First-principles data

a free-standing (011) film of 6 cation layers cut from polar orthorhombic (Pca21) HfO2, polar axis c, bare
functional: r2SCAN+rVV10
remark: not checked against measurements; it may have no barrier to the lower form; only metastable
polar displacement in the film's middle as a share of the bulk's (along the bulk's direction): 59 %
polar displacement of the cations relative to the anions in the film's middle (in-plane magnitude): 0.194 Å
polar displacement of the cations relative to the anions in the film's middle (toward the positive face): 0.057 Å

substrate-free ZrO2 film with a thickness of 8 cation layers, cut parallel to the (110) plane of the polar Pca21 crystal, top and bottom surfaces each with 2 adsorbed H2O per 37 Å² cell, polar direction c
functional: r2SCAN+rVV10
remark: not checked against measurements
polar displacement in the film's middle as a share of the bulk's (along the bulk's direction): 93 %
polar displacement of the cations relative to the anions in the film's middle (in-plane magnitude): 0.268 Å
polar displacement of the cations relative to the anions in the film's middle (out-of-plane magnitude): 0.000 Å

a free-standing (011) film of 4 cation layers cut from polar orthorhombic (Pca21) Hf0.5Zr0.5O2, polar axis c, Hf and Zr in alternate planes, with 1 × (OH⁻ added on the positive face and H⁺ added on the negative face) per 37 Å² cell
functional: r2SCAN+rVV10
remark: not checked against measurements
polar displacement in the film's middle as a share of the bulk's (along the bulk's direction): 95 %
polar displacement of the cations relative to the anions in the film's middle (in-plane magnitude): 0.225 Å
polar displacement of the cations relative to the anions in the film's middle (toward the positive face): 0.162 Å